PBE0 run on Ge2Mn5Na2O10 (space group C2, no. 5) finished: Eg (PBE0) = 2.62 eV
PBE0 run on MnB2O4 (space group C2/c) finished: Eg (PBE0) = 6.66 eV
PBE0 run on K2Na8O5 (space group C2/m) finished: Eg (PBE0) = 3.72 eV
PBE0 run on CrF6Li3 (space group P-4n2, no. 118) finished: Eg (PBE0) = 6.77 eV
PBE0 run on S3ScTm (space group R32, no. 155) (remark: 4f levels left out) finished: Eg (PBE0) = 3.57 eV
PBE0 run on Br6KLuRb2 (space group P2_1/c, no. 14) finished: Eg (PBE0) = 6.60 eV
PBE0 run on NaCoMoO4(OH) (space group Cc) finished: Eg (PBE0) = 4.41 eV
PBE0 run on cobalt metaborate (space group I-4, no. 82) finished: Eg (PBE0) = 5.79 eV